| Compound | Symmetry | Case | Method | Remark | Result |
|---|---|---|---|---|---|
| MnGa2S4 | P-42m | - | r2SCAN meta-GGA | - | vibrational Helmholtz free energy at 50 K 41 meV/atom; vibrational Helmholtz free energy at 100 K 38 meV/atom; vibrational Helmholtz free energy at 200 K 23 meV/atom; vibrational Helmholtz free energy at 298 K -2 meV/atom; vibrational Helmholtz free energy at 600 K -119 meV/atom; vibrational Helmholtz free energy at 1000 K -333 meV/atom |
| Cs2PdCl4 | P4/mmm | at 300 K | r²SCAN+rVV10 | - | heat-carrier mean free path (median) 14 nm; median group speed of heat-conducting phonon modes 1.4 km/s; median relaxation time of heat-carrying phonons 8.5 ps |
| ScPSe2S2 | #2 | T = 600 K | r²SCAN+rVV10 | - | upper cut-off frequency enclosing 50% of the integrated spectral thermal conductivity κ(ω) 33 cm-1; upper cut-off frequency enclosing 90% of the integrated spectral thermal conductivity κ(ω) 89 cm-1 |
| Sn2BeMgAs4 | #82 | hole transport | r²SCAN with spin–orbit coupling | The undoped crystal's own electrons and holes change the coefficient by 10 μV/K or more up to 10¹⁸ per cm³ at 900 K, and the second set's often at heavier doping and lower temperature too. Those values hang on the gap, and on giving electrons and holes the same relaxation time. r2SCAN usually makes a gap too narrow. HSE06 gives these bands a gap of 1.20 eV | (S²σ/τ)_max at T = 300 K subject to abs(S) ≥ 100 μV/K 7.0 ×10¹⁰ W/(m K² s); (S²σ/τ)_max at T = 600 K subject to abs(S) ≥ 100 μV/K 29 ×10¹⁰ W/(m K² s) |
| L21 SnMnCu2 | - | - | r2SCAN meta-GGA | - | density of states at the Fermi level with spin-orbit coupling 0.26 per eV per atom |
| Cu3Mo2O10H2 | #2 | - | r2SCAN meta-GGA | - | vibrational Helmholtz free energy at 50 K 97 meV/atom; vibrational Helmholtz free energy at 100 K 95 meV/atom; vibrational Helmholtz free energy at 200 K 85 meV/atom; vibrational Helmholtz free energy at 298 K 68 meV/atom; vibrational Helmholtz free energy at 600 K -17 meV/atom; vibrational Helmholtz free energy at 1000 K -181 meV/atom |
| Tm2BaS4 | #62 | T = 600 K | r²SCAN+rVV10 | - | 3rd-order/2nd-order force ratio in percent for thermal displacements with classical statistics 25; percentage share of four-phonon interactions in the scattering of heat-conducting phonons 8; percentage contribution of tunneling to thermal conductivity 11 |
| Cs3NbSe4 | Pnma | - | r²SCAN+rVV10 | - | root-mean-square displacement of selenium atoms along a at 298 K 0.161 Å; Se rms displacement from equilibrium along b, ⟨u_b²⟩^(1/2), at 298 K 0.190 Å; rms vibrational amplitude of selenium in the c direction at 298 K 0.169 Å |